Simulation summary

We ran HSE06 hybrid DFT on the point defect Re_Si in Si (charge 0, spin 1/2, about D2d symmetry, nucleus: Si with 4 Si at 2.35 to 2.36 Å, 3.86 Å from the atom with the most spin, mean of 8 alike) (remark: a mean over unlike nuclei or directions; the isotropic part lacks core polarization) and found that its isotropic ²⁹Si hyperfine coupling a is -16.4 MHz and its axial ²⁹Si hyperfine coupling b (A∥ = a + 2b) is -1.85 MHz.
When C on Si's site next to a vacancy of Si in 4H-SiC (P63mc) (4H polytype, charge -3, spin 1/2, on the hexagonal site of Si and the quasi-cubic site of Si, about Cs symmetry, nucleus: Si with 4 C at 1.87 to 1.89 Å, 4.64 Å from the atom with the most spin, mean of 2 alike) is calculated with HSE06 hybrid DFT (remark: the isotropic part lacks core polarization), the isotropic ²⁹Si hyperfine coupling a is -8.76 MHz and the axial ²⁹Si hyperfine coupling b (A∥ = a + 2b) is -1.48 MHz.
When the point defect Fe_Si in β-Si3N4 (P6_3/m, No. 176) (charge 0, spin 2, about Cs symmetry, nucleus: Si with 4 N at 1.73 to 1.74 Å, 3.02 Å from the atom with the most spin) is calculated with HSE06 hybrid DFT (remark: the ground state is unsure; the isotropic part lacks core polarization), the isotropic ²⁹Si hyperfine coupling a is -2.77 MHz and the axial ²⁹Si hyperfine coupling b (A∥ = a + 2b) is -0.69 MHz.
We ran HSE06 hybrid DFT on the point defect C_O in α-quartz SiO2 (P3_221, No. 154) (charge -1, spin 1/2, about C1 symmetry, nucleus: Si with 3 O at 1.64 to 1.65 Å and 1 C at 1.74 Å, 1.74 Å from the atom with the most spin) (remark: the isotropic part lacks core polarization) and found that its isotropic ²⁹Si hyperfine coupling a is 48.2 MHz and its axial ²⁹Si hyperfine coupling b (A∥ = a + 2b) is -3.68 MHz.